Calculated properties

monoclinic Sn2Cd2KCs3 (#6) by r²SCAN → electron DOS mass m_de 0.96 m_e, effective conduction band density of states (300 K) 2.4e+19 cm^-3, E_CB2 − E_CB1 0.54 eV, valence-band hole effective mass 2.3 m_e, hole DOS effective mass 6.0 m_e, N_v at 300 K 3.7e+20 cm^-3
orthorhombic ZrCuCsS3 (#63) by r²SCAN → electron DOS mass m_de 3.0 m_e, effective conduction band density of states (300 K) 1.3e+20 cm^-3, E_CB2 − E_CB1 0.00 eV, valence-band hole effective mass 0.70 m_e, hole DOS effective mass 1.4 m_e, N_v at 300 K 4.1e+19 cm^-3
triclinic C8H10N2O7S (#2) by r2SCAN+rVV10 → electron DOS mass m_de 14 m_e, effective conduction band density of states (300 K) 1.3e+21 cm^-3, E_CB2 − E_CB1 0.02 eV, valence-band hole effective mass 7.8 m_e, hole DOS effective mass 9.9 m_e, N_v at 300 K 7.8e+20 cm^-3
orthorhombic ScAuSrTe3 (#63) by r2SCAN+rVV10 → electron DOS mass m_de 1.2 m_e, effective conduction band density of states (300 K) 3.5e+19 cm^-3, E_CB2 − E_CB1 0.00 eV, valence-band hole effective mass 0.35 m_e, hole DOS effective mass 0.50 m_e, N_v at 300 K 8.9e+18 cm^-3
nesquehonite (MgCO3·3H2O) by r2SCAN+rVV10 → electron DOS mass m_de 0.59 m_e, effective conduction band density of states (300 K) 1.1e+19 cm^-3, E_CB2 − E_CB1 0.76 eV, valence-band hole effective mass 19 m_e, hole DOS effective mass 16 m_e, N_v at 300 K 1.6e+21 cm^-3
rhombohedral SrTiB2O6 (#148) by r²SCAN → electron DOS mass m_de 4.8 m_e, effective conduction band density of states (300 K) 2.7e+20 cm^-3, E_CB2 − E_CB1 0.12 eV, valence-band hole effective mass 2.4 m_e, hole DOS effective mass 5.8 m_e, N_v at 300 K 3.5e+20 cm^-3
monoclinic Fe3MnLi4O8 (#12) by r2SCAN+U → electron DOS mass m_de 4.3 m_e, effective conduction band density of states (300 K) 2.2e+20 cm^-3, gap to the next-higher conduction band in the same spin channel 0.06 eV, valence-band hole effective mass 4.3 m_e, hole DOS effective mass 7.6 m_e, N_v at 300 K 5.3e+20 cm^-3
KHF (C2/m) by r2SCAN+rVV10 → electron DOS mass m_de 1.4 m_e, effective conduction band density of states (300 K) 4e+19 cm^-3, E_CB2 − E_CB1 2.67 eV, valence-band hole effective mass 7.3 m_e, hole DOS effective mass 13 m_e, N_v at 300 K 1.2e+21 cm^-3
hexagonal GdHAt2 (#194) by r2SCAN+rVV10 → electron DOS mass m_de 31 m_e, effective conduction band density of states (300 K) 4.3e+21 cm^-3, gap to the next-higher conduction band in the same spin channel 0.00 eV, valence-band hole effective mass 1.0 m_e, hole DOS effective mass 1.8 m_e, N_v at 300 K 6.1e+19 cm^-3
triclinic C12H44Cl6N6O4 (#2) by r2SCAN+rVV10 → electron DOS mass m_de 1.7 m_e, effective conduction band density of states (300 K) 5.4e+19 cm^-3, E_CB2 − E_CB1 0.55 eV, valence-band hole effective mass 7.6 m_e, hole DOS effective mass 6.7 m_e, N_v at 300 K 4.4e+20 cm^-3
rhombohedral TmNd3Na4S8 (#166) by r²SCAN → electron DOS mass m_de 0.63 m_e, effective conduction band density of states (300 K) 1.2e+19 cm^-3, E_CB2 − E_CB1 0.08 eV, valence-band hole effective mass 1.4 m_e, hole DOS effective mass 3.7 m_e, N_v at 300 K 1.8e+20 cm^-3
rhombohedral ScZn2SbO6 (#146) by r²SCAN → electron DOS mass m_de 0.35 m_e, effective conduction band density of states (300 K) 5.1e+18 cm^-3, E_CB2 − E_CB1 2.13 eV, valence-band hole effective mass 4.2 m_e, hole DOS effective mass 8.3 m_e, N_v at 300 K 6e+20 cm^-3
trigonal Re2TlCsO8 (#164) by r2SCAN+rVV10 → electron DOS mass m_de 4.7 m_e, effective conduction band density of states (300 K) 2.5e+20 cm^-3, E_CB2 − E_CB1 0.04 eV, valence-band hole effective mass 3.6 m_e, hole DOS effective mass 6.4 m_e, N_v at 300 K 4.1e+20 cm^-3
orthorhombic Cu2SiSeS2 (#44) by r²SCAN → electron DOS mass m_de 0.84 m_e, effective conduction band density of states (300 K) 1.9e+19 cm^-3, E_CB2 − E_CB1 1.73 eV, valence-band hole effective mass 0.85 m_e, hole DOS effective mass 2.1 m_e, N_v at 300 K 7.7e+19 cm^-3
monoclinic Mo2CuSbO8 (#15) by r²SCAN → electron DOS mass m_de 4.6 m_e, effective conduction band density of states (300 K) 2.5e+20 cm^-3, E_CB2 − E_CB1 0.00 eV, valence-band hole effective mass 7.4 m_e, hole DOS effective mass 9.6 m_e, N_v at 300 K 7.5e+20 cm^-3
Cu2MgBr4 (I-42m) by r2SCAN+rVV10 → electron DOS mass m_de 0.28 m_e, effective conduction band density of states (300 K) 3.7e+18 cm^-3, E_CB2 − E_CB1 1.69 eV, valence-band hole effective mass 2.8 m_e, hole DOS effective mass 4.6 m_e, N_v at 300 K 2.5e+20 cm^-3
orthorhombic PbCsPS4 (#62) by r2SCAN+rVV10 → electron DOS mass m_de 1.9 m_e, effective conduction band density of states (300 K) 6.7e+19 cm^-3, E_CB2 − E_CB1 0.00 eV, valence-band hole effective mass 3.6 m_e, hole DOS effective mass 8.9 m_e, N_v at 300 K 6.6e+20 cm^-3
LaSbO4 (I41/a) by r²SCAN → electron DOS mass m_de 0.50 m_e, effective conduction band density of states (300 K) 8.8e+18 cm^-3, E_CB2 − E_CB1 1.57 eV, valence-band hole effective mass 8.0 m_e, hole DOS effective mass 17 m_e, N_v at 300 K 1.8e+21 cm^-3
monoclinic PdS2O7 (palladium(II) disulfate) (#14) by r²SCAN → electron DOS mass m_de 25 m_e, effective conduction band density of states (300 K) 3.2e+21 cm^-3, E_CB2 − E_CB1 0.00 eV, valence-band hole effective mass 6.6 m_e, hole DOS effective mass 5.9 m_e, N_v at 300 K 3.6e+20 cm^-3
Cs2ThBr5Cl (I4mm) by r2SCAN+rVV10 → electron DOS mass m_de 18 m_e, effective conduction band density of states (300 K) 2e+21 cm^-3, E_CB2 − E_CB1 0.18 eV, valence-band hole effective mass 1.9 m_e, hole DOS effective mass 3.9 m_e, N_v at 300 K 1.9e+20 cm^-3
orthorhombic WSr2O5 (#62) by r²SCAN → electron DOS mass m_de 4.9 m_e, effective conduction band density of states (300 K) 2.7e+20 cm^-3, E_CB2 − E_CB1 0.00 eV, valence-band hole effective mass 4.1 m_e, hole DOS effective mass 6.4 m_e, N_v at 300 K 4e+20 cm^-3
rhombohedral Sr3RhCmO6 (#167) by r²SCAN → electron DOS mass m_de 13 m_e, effective conduction band density of states (300 K) 1.1e+21 cm^-3, gap to the next-higher conduction band in the same spin channel 0.00 eV, valence-band hole effective mass 3.4 m_e, hole DOS effective mass 3.0 m_e, N_v at 300 K 1.3e+20 cm^-3
cubic Zr6CoBr15 (#229) by r2SCAN+rVV10 → electron DOS mass m_de 3.2 m_e, effective conduction band density of states (300 K) 1.4e+20 cm^-3, E_CB2 − E_CB1 0.00 eV, valence-band hole effective mass 0.96 m_e, hole DOS effective mass 1.8 m_e, N_v at 300 K 6.2e+19 cm^-3
rhombohedral Bi6AtO12 (#148) by r2SCAN+rVV10 → electron DOS mass m_de 3.9 m_e, effective conduction band density of states (300 K) 1.9e+20 cm^-3, gap to the next-higher conduction band in the same spin channel 2.45 eV, absolute energy difference between the majority- and minority-spin conduction band edges 2.51 eV, valence-band hole effective mass 4.3 m_e, hole DOS effective mass 5.2 m_e